An F atom (in F4S; bonded to S; F-S 1.58 Å) of reacted SF6 (split into F4S (on La) and 2 × F (on La)) on adsorbate-free hexagonal La₂O₃(0001) (coverage 0.83 per nm²) was studied in r2SCAN on r2SCAN+rVV10 geometries (remark: other products may be lower; a little less sure, as it converged slowly), where its Bader atomic charge q(F) in the core-hole final state, hole charge counted equals 0.04 e and its gain in QTAIM electron population of the adsorbate due to the core hole (exaggerates the charge transfer) equals 0.15.